Calculated properties

[r2SCAN meta-GGA] Y-Zn-In compound Y8Zn2In (No. 12): unscreened free-carrier plasma energy ħω_p = 2.05 eV, lowest bare plasma energy over all polarisations = 1.58 eV, ħω of the lowest plasmon = 12.13 eV, −ε′/ε″ (633 nm) = 0.08, solar absorptivity of the opaque material = 43 %, T_vis of a 10 nm film = 25 %
[r2SCAN meta-GGA] MgAu2Zn (P4/mmm): unscreened free-carrier plasma energy ħω_p = 8.87 eV, −ε′/ε″ (633 nm) = 1.1, solar absorptivity of the opaque material = 17 %, T_vis of a 10 nm film = 19 %, hyperbolic window width = 0.00 eV, mean imaginary dielectric constant ε₂ due to interband transitions at wavelengths of 800 to 2500 nm = 22
[r2SCAN meta-GGA] Sc-Hf-Ga compound Sc2HfGa (No. 123): unscreened free-carrier plasma energy ħω_p = 3.85 eV, lowest bare plasma energy over all polarisations = 2.72 eV, ħω of the lowest plasmon = 7.26 eV, −ε′/ε″ (633 nm) = 0.17, solar absorptivity of the opaque material = 43 %, T_vis of a 10 nm film = 28 %
[r2SCAN meta-GGA] nickel hydride NiH (No. 225): unscreened free-carrier plasma energy ħω_p = 5.84 eV, −ε′/ε″ (633 nm) = 0.46, solar absorptivity of the opaque material = 37 %, T_vis of a 10 nm film = 40 %, mean imaginary dielectric constant ε₂ due to interband transitions at wavelengths of 800 to 2500 nm = 25
[r2SCAN meta-GGA] rubidium sodium magnesium fluoride Rb2NaMgF6 (No. 225): unscreened free-carrier plasma energy ħω_p = 1.04 eV, ħω of the lowest plasmon = 1.04 eV, transparency window width above the plasmon energy = 10.18 eV, solar absorptivity of the opaque material = 91 %, T_vis of a 10 nm film = 100 %, mean imaginary dielectric constant ε₂ due to interband transitions at wavelengths of 800 to 2500 nm = 0.69
[r2SCAN meta-GGA] Pt6AlGe (I-42m): unscreened free-carrier plasma energy ħω_p = 3.31 eV, lowest bare plasma energy over all polarisations = 3.02 eV, solar absorptivity of the opaque material = 42 %, T_vis of a 10 nm film = 15 %, hyperbolic window width = 0.00 eV, mean imaginary dielectric constant ε₂ due to interband transitions at wavelengths of 800 to 2500 nm = 33
[r2SCAN meta-GGA] vanadium molybdenum boride VMoB (No. 62): unscreened free-carrier plasma energy ħω_p = 3.58 eV, lowest bare plasma energy over all polarisations = 3.09 eV, ħω of the lowest plasmon = 23.87 eV, solar absorptivity of the opaque material = 41 %, T_vis of a 10 nm film = 18 %, hyperbolic window width = 0.00 eV
[r2SCAN meta-GGA] Ba2Zn4InSi3 (P-4m2): unscreened free-carrier plasma energy ħω_p = 3.98 eV, lowest bare plasma energy over all polarisations = 1.24 eV, ħω of the lowest plasmon = 12.09 eV, solar absorptivity of the opaque material = 45 %, T_vis of a 10 nm film = 22 %, hyperbolic window width = 0.11 eV